{"compound": "La8CuZn2", "space_group": "C2/m", "method": "DFT (r2SCAN)", "quadrupole coupling size (Zn) [MHz]": 8.39, "highest NQR line (Zn) [MHz]": 2.42}